First-principles data

Q: What does HSE06 give for a vacancy of C in 4H-SiC in P63mc (4H polytype, charge -1, spin 1/2, on the quasi-cubic site of C, about Cs symmetry, nucleus: C with 4 Si at 1.86 to 1.89 Å, 3.73 Å from the atom with the most spin, mean of 2 alike)?
A: The isotropic ¹³C hyperfine coupling constant is 2.18 MHz, the dipolar ¹³C hyperfine coupling constant T (A∥ = a_iso + 2T) is 1.03 MHz, the ∫(ρ↑ − ρ↓) dV over the atom's Voronoi cell is 0.009 electrons and the net p-electron spin within the atom's projector augmented-wave sphere is 0.005 electrons.